elementary step MoOCl3* → MoOCl2* + Cl* on CO-covered Mo(110) with 10.7 preadsorbed CO per nm², A = 1.12 nm² / r2SCAN+rVV10//rev-vdW-DF2 (remark: the same calculation in rev-vdW-DF2 missed its lab check on clean surfaces' barriers; an adsorbed state may be short-lived; it may split as it lands; the saddle has no imaginary mode on a rigid slab; the top lies below the separated reactants or products) / transition-state energy relative to the adsorbed reactant: -0.18 eV
reaction NiO(iPr-dad)* → NiO* + iPr-dad* on Ni(111), iPr-dad: 1,4-diisopropyl-1,4-diazabutadiene / rev-vdW-DF2 (remark: this method missed its lab check) / transition-state energy relative to the adsorbed reactant: 1.13 eV
NH3* → NH2* + H* on acac-precovered Rh(211) (1.7 acac/nm²), 1.78 nm² cell, acac: acetylacetonate / r2SCAN+rVV10//rev-vdW-DF2 (remark: the same calculation in rev-vdW-DF2 missed its lab check on clean surfaces' barriers; the slab's lower magnetic state isn't used) / transition-state energy relative to the adsorbed reactant: 1.12 eV / reverse activation barrier from the separately adsorbed products: 1.32 eV
reaction Ni(iPr-amd)* → Ni(CH3CH(CH3)NC(CH3)NC(CH3)CH3)* + H* on Al-terminated Ni2Al3(10-11), iPr-amd: N,N'-diisopropylacetamidinate / RPBE//rev-vdW-DF2 (remark: the barrier may be too low, as DFT didn't follow the whole path) / transition-state energy relative to the adsorbed reactant: 1.74 eV
dissociation of adsorbed Al(CH3)3Br into adsorbed Al(CH3)2Br and CH3 on the Al-terminated (110) surface of D0₂₃ ZrAl3 / r2SCAN+rVV10//rev-vdW-DF2 (remark: the same calculation in rev-vdW-DF2 missed its lab check; further bonds break past the saddle) / transition-state energy relative to the adsorbed reactant: 0.39 eV
HCOOH* dissociation to HCO* + OH* on Ir(211) with 1.6 acac/nm² preadsorbed, 1.82 nm² cell, acac: acetylacetonate / rev-vdW-DF2 (remark: this method missed its lab check on clean surfaces' barriers; the layer rearranges into a lower form than its reference; the layer has a lower arrangement that the search missed; counts from the reactant's rearranged layer; the top may be too high, as its layer is in a higher form than the reactant's; the search may have missed a lower arrangement of the layer) / transition-state energy relative to the adsorbed reactant: 0.66 eV
cleavage of RuH2(PF3)4* into RuH(PF3)4* + H* on a RuAl(100) slab terminated by Al and pre-covered by 4.3 C2H5 per nm², A = 1.61 nm² / optB88-vdW//rev-vdW-DF2 (remark: the same calculation in rev-vdW-DF2 missed its lab check on clean surfaces' barriers; an adsorbed state may be short-lived; only a state on top of the layer, and a chemisorbed one may have been missed; the program warned about an electronic state) / transition-state energy relative to the adsorbed reactant: 1.21 eV
the reaction ScCp2Cl* → ScCp2* + Cl* on Al/Sc-terminated Al3Sc(111) precovered with 10.3 H per nm², 2.03 nm² cell / optB88-vdW//rev-vdW-DF2 (remark: the same calculation in rev-vdW-DF2 missed its lab check on clean surfaces' barriers) / transition-state energy relative to the adsorbed reactant: 0.57 eV / transition-state destabilization relative to the clean surface, both energies referenced to the gas (positive = less stable): 0.43 eV
loss of CH2CHCH2 from Al(CH3CH(CH2)CH3)(CH2CHCH2)* to give Al(CH3CH(CH2)CH3)* and CH2CHCH2* on the Al-terminated (100) surface of NiAl / optB88-vdW//rev-vdW-DF2 (remark: the same calculation in rev-vdW-DF2 missed its lab check) / transition-state energy relative to the adsorbed reactant: 0.52 eV
the reaction HCOOH* → HCOO* + H* on Ru(0001) precovered with 1.9 chd per nm², 1.59 nm² cell, chd: 1,3-cyclohexadiene / RPBE//rev-vdW-DF2 / transition-state energy relative to the adsorbed reactant: 0.26 eV / reverse activation barrier from the separately adsorbed products: 1.29 eV
cleavage of Si2Cl6* into SiCl2SiCl3* + Cl* on a NiSi2(111) slab terminated by Si and pre-covered by 5.2 CH2CHCH2 per nm², A = 1.15 nm² / rev-vdW-DF2 (remark: this method missed its lab check on clean surfaces' barriers; the surface itself rearranges; the layer has a lower arrangement that the search missed; the search may have missed a lower arrangement of the layer; the barrier may be too low, as DFT didn't follow the whole path) / transition-state energy relative to the adsorbed reactant: 2.09 eV
reaction SiCl* → Cl* + Si* on Ru/Si-terminated CsCl-type RuSi(110) precovered with 14.4 Si per nm², A = 0.97 nm² / RPBE//rev-vdW-DF2 (remark: the surface itself rearranges; an adsorbed state may be short-lived; the barrier may be too high, as the path starts above the reactants' lowest state; the saddle has no imaginary mode on a rigid slab) / transition-state energy relative to the adsorbed reactant: 1.06 eV / reverse activation barrier from the separately adsorbed products: 1.07 eV
reaction Si2Cl6* → 2 SiCl3* on Ni/Si-terminated NiSi(111) precovered with 5.2 Cl per nm², A = 1.16 nm² / r2SCAN+rVV10//rev-vdW-DF2 (remark: the same calculation in rev-vdW-DF2 missed its lab check on clean surfaces' barriers; the search may have missed a lower arrangement of the layer; only an estimate, as no saddle converged) / transition-state energy relative to the adsorbed reactant: 2.77 eV / transition-state energy relative to the gas-phase reactant: 2.26 eV
decomposition of surface-bound CH4 to surface-bound CH3 and H on Si-terminated CoSi2(111) bearing a CH3 precoverage of 5.4 per nm², A = 1.12 nm² / RPBE//rev-vdW-DF2 (remark: the surface itself rearranges) / transition-state energy relative to the adsorbed reactant: 1.69 eV / transition-state energy relative to the gas-phase reactant: 1.78 eV / transition-state destabilization relative to the clean surface, both energies referenced to the gas (positive = less stable): 0.16 eV
reaction Al(CH3CH(CH2)CH3)(Cp)* → Al(CH3CH(CH2)CH3)* + (Cp)* on Al/Cu-terminated η2-CuAl(001) (axes b < c < a) / optB88-vdW//rev-vdW-DF2 (remark: the same calculation in rev-vdW-DF2 missed its lab check; the top lies below the separated reactants or products) / transition-state energy relative to the adsorbed reactant: -0.03 eV
decomposition SiI3OCH(CH3)2* → CH3CH(CH3)O* + SiI3* on Si/Ti-terminated C54-structured TiSi2(131) (axes a < b < c) / optB88-vdW//rev-vdW-DF2 (remark: the same calculation in rev-vdW-DF2 missed its lab check; an adsorbate has partly split; it probably has a faster way to split) / transition-state energy relative to the adsorbed reactant: 0.50 eV